Simulation summary

crystal; symmetry; system; theory; result
AgHg2InSe4; I-42m; (001) surface, ending in half a plane of Hg over 2 Se; r²SCAN+rVV10; vertical relaxation of surface mercury (negative towards the centre of the slab) -1.35 angstrom
Mg8Ga(110) slab; #139; outermost layer 3 Mg, subsurface Mg2Ga; DFT (r2SCAN); vertical relaxation of surface magnesium (negative towards the centre of the slab) -0.04 angstrom
YCoSn(100) slab; #62; outermost layer Y, subsurface Co; DFT (r2SCAN); vertical relaxation of surface yttrium (negative towards the centre of the slab) -0.25 angstrom
Hf2Al; I4/mcm; (100) surface, ending in half a plane of Al over Hf; DFT (r2SCAN); vertical relaxation of surface aluminum (negative towards the centre of the slab) 0.06 angstrom
Tm6ReO12(21-34) slab; #148; outermost layer O (out of Tm6ReO12), subsurface Tm6ReO11 (out of Tm6ReO12) and Tm6ReO12; DFT (r2SCAN); vertical relaxation of surface oxygen (negative towards the centre of the slab) -0.06 angstrom
Sc2GeS4(001) slab; #62; outermost layer S, subsurface Ge; DFT (r2SCAN); vertical relaxation of surface sulfur (negative towards the centre of the slab) 0.01 angstrom
α-ZnP2O6(010) slab; -; outermost layer 2 O, subsurface Zn; DFT (r2SCAN); vertical relaxation of surface oxygen (negative towards the centre of the slab) 0.14 angstrom
TaNi3Pt4(114) slab; #139; outermost layer TaNi3Pt4, subsurface TaNi3Pt4; DFT (r2SCAN); "vertical relaxation of surface nickel (negative towards the centre of the slab) -0.04 angstrom; vertical relaxation of surface tantalum (negative towards the centre of the slab) -0.14 angstrom"
alumotantite (AlTaO4); -; (110) facet, outermost layer O, subsurface Al; DFT (r2SCAN); vertical relaxation of surface oxygen (negative towards the centre of the slab) 0.28 angstrom
TmAl2; Fd-3m; (100) surface, ending in half a plane of Tm over 2 Al; DFT (r2SCAN); vertical relaxation of surface thulium (negative towards the centre of the slab) -0.11 angstrom
Zr6CoAl2; P-62m; (10-10) surface, ending in Zr over Al; DFT (r2SCAN); vertical relaxation of surface zirconium (negative towards the centre of the slab) -0.10 angstrom
Sc2RuSi2; C2/m; (20-1) surface, ending in Sc over Si; DFT (r2SCAN); vertical relaxation of surface scandium (negative towards the centre of the slab) -0.21 angstrom
ScV2O6; Cm; (010) surface, ending in ScV2O6 over ScV2O6; r²SCAN+U; "vertical relaxation of surface vanadium (negative towards the centre of the slab) -0.02 angstrom; vertical relaxation of surface scandium (negative towards the centre of the slab) -0.42 angstrom"
ScZr2N3(10-12) slab; #164; outermost layer ScZr2N3, subsurface ScZr2N3; DFT (r2SCAN); "vertical relaxation of surface nitrogen (negative towards the centre of the slab) 0.01 angstrom; vertical relaxation of surface zirconium (negative towards the centre of the slab) -0.11 angstrom; vertical relaxation of surface scandium (negative towards the centre of the slab) -0.09 angstrom"
YOF(101) slab; #62; outermost layer F (out of YF), subsurface Y (out of YF) and O; DFT (r2SCAN); vertical relaxation of surface fluorine (negative towards the centre of the slab) -0.56 angstrom
Y5Al4(010) slab; #12; outermost layer Y5Al4, subsurface Y5Al4; DFT (r2SCAN); vertical relaxation of surface aluminum (negative towards the centre of the slab) -0.16 angstrom